AgCd₂AlS₄ (space group No. 121)
functional: PBEsol
bulk modulus K: 67 GPa

Mg₂La₃In₄ (space group No. 12), (110) surface plane, slab thickness = 9.0 Å
functional: r2SCAN
DOS near EF (about ±0.2 eV): 0.570 states/eV per atom

TlInF3 (space group I4/mmm), (100) surface, 6.5 Å film
functional: HSE06
calculated direct band gap: 3.185 eV

HNiOCl (space group No. 186)
functional: HSE06
mean atomic volume: 12.8 Å³ per atom

Au5SiSb (space group P4/mmm), neutral Au-on-Si antisite, 28-atom cell, from the pure elements
functional: r2SCAN
formation energy E_f: 0.33 eV

WPt₃Cu₂ (space group No. 123), (101) surface plane, slab thickness = 10.7 Å
functional: PBEsol
DOS near EF (about ±0.2 eV): 0.665 states/eV per atom

Ga₇BAs₄Sb₄ (space group No. 38), Zn_Ga center (site 3 of 5), 1/14 substitution
functional: SevenNet-0+D3(BJ) (machine-learned potential)
substitution energy E_sub: 0.26 eV

Hf₄Zr₂AlAs₂ (space group No. 38)
functional: HISS
DOS near EF (about ±0.4 eV): 0.241 states/eV per atom
Zr₆AlAs₂–Hf₆AlAs₂ mixing energy (P6̄2m endmembers as reference): 29.41 meV atom⁻¹

Ca₂CrPO₇ (space group No. 8), V_O (q = 0) center (site 1 of 5), 33 atoms/cell
functional: HSE06
remark: doubtful
calculated widest gap in the density of states around EF: 1.007 eV

BaCoSO (space group No. 11), La_Ba center, 1/8 substitution
functional: HSE06
cell parameter a: 3.985 Å
b lattice parameter: 6.053 Å
c-axis lattice parameter: 6.659 Å
mean dopant–neighbour distance over the 4 closest atoms: 2.480 Å
relative change in volume per atom: -1.725 %

Sr₃Ca₃As₄P₂ (space group No. 189)
functional: HSE06
calculated widest gap in the density of states around EF: 0.759 eV
calculated E_gap (HOMO-LUMO): 0.759 eV

L12 uranium trialuminide, (111) surface plane, slab thickness = 4.9 Å
functional: PBEsol
remark: not the ground state
average nearest-neighbour interatomic distance: 2.743 Å
separation of the film's two opposite outermost atomic planes: 2.642 Å
min. internuclear distance: 2.709 Å

Mg2GaBiO6 (space group R3), neutral Ga vacancy, 40-atom cell, from the pure elements
functional: rMS-RPBEl
remark: doubtful: it includes the strain energy of another functional's geometry
formation energy E_f: 8.85 eV

Mg₆ZnGa (space group No. 12)
functional: HISS
DOS near EF (about ±0.4 eV): 0.324 states/eV per atom

SnSiGe2C4 (space group I212121)
functional: N12-SX
calculated band gap Eg: 2.29 eV

Ti₅Ni₆Al (space group No. 71)
functional: r2SCAN
DOS near EF (about ±0.4 eV): 1.016 states/eV per atom